compound & symmetry & system & method & remark & result \\
\hline
WMoSi4 & Cmme & - & LDA & - & density of electronic states g(E) within roughly 0.4 eV on either side of the Fermi level 0.121 states/eV per atom \\
ZrTaSnSe2S4 & - & sheet & LDA & - & density of electronic states g(E) within roughly 0.4 eV on either side of the Fermi level 0.278 states/eV per atom \\
orthorhombic Ta3Nb4W & Pmmm & - & PBEsol & - & density of electronic states g(E) within roughly 0.4 eV on either side of the Fermi level 1.232 states/eV per atom; mixing energy relative to Ta3W5 and Ta3Nb5 in the Pmmm structure 11.62 meV per atom \\
orthorhombic Au2In2SnSb & Amm2 & - & PBEsol & - & density of electronic states g(E) within roughly 0.4 eV on either side of the Fermi level 0.398 states/eV per atom \\
Ca3Hg3As2P & P3 & Te substituting for As (next to 6 Ca and 3 Hg), 1 in 6 & PBE & - & density of electronic states g(E) within roughly 0.4 eV on either side of the Fermi level 0.327 states/eV per atom \\
A15 Mo3Pt & Pm-3n & gold atom occupying a platinum lattice site, with 12.5% gold & PBEsol & - & density of electronic states g(E) within roughly 0.4 eV on either side of the Fermi level 0.932 states/eV per atom \\
Al2B4N3P3 & Cm & - & PBE+D4 & - & density of electronic states g(E) within roughly 0.4 eV on either side of the Fermi level 0.089 states/eV per atom \\
trigonal HfZr2CN2 & P-3m1 & boron atom occupying a carbon lattice site, 1 of 4 replaced & r2SCAN+rVV10 & - & density of electronic states g(E) within roughly 0.4 eV on either side of the Fermi level 0.259 states/eV per atom \\
trigonal AuCuSnBi & P3m1 & - & PBE+D3 & - & density of electronic states g(E) within roughly 0.4 eV on either side of the Fermi level 0.377 states/eV per atom \\
BaRh2 & Fd-3m & - & r²SCAN & - & density of electronic states g(E) within roughly 0.4 eV on either side of the Fermi level 1.269 states/eV per atom \\
rhombohedral MoCoNi3Si7 & R3m & - & PBEsol & - & density of electronic states g(E) within roughly 0.4 eV on either side of the Fermi level 0.440 states/eV per atom \\
tetragonal ordered Hf0.5Ti0.5C & P4/mmm & - & PBEsol & - & density of electronic states g(E) within roughly 0.4 eV on either side of the Fermi level 0.155 states/eV per atom \\
orthorhombic ordered TaSi0.5Ge0.5 & Imm2 & neutral vacancy on the germanium sublattice, periodic cell with 32 atoms & r2SCAN+SOC & - & density of electronic states g(E) within roughly 0.4 eV on either side of the Fermi level 0.447 states/eV per atom \\
In3GaAs2Sb2 & Pm & Sn substituting for Sb (4-fold site), 25% Sn & r²SCAN & - & density of electronic states g(E) within roughly 0.4 eV on either side of the Fermi level 0.355 states/eV per atom \\
trigonal Bi2Se & P-3m1 & - & rSCAN & doubtful & density of electronic states g(E) within roughly 0.4 eV on either side of the Fermi level 0.429 states/eV per atom \\
tetragonal AgCuIn4 & I422 & magnesium atom occupying a silver lattice site, with 25% magnesium & r2SCAN+D4 & - & density of electronic states g(E) within roughly 0.4 eV on either side of the Fermi level 0.349 states/eV per atom \\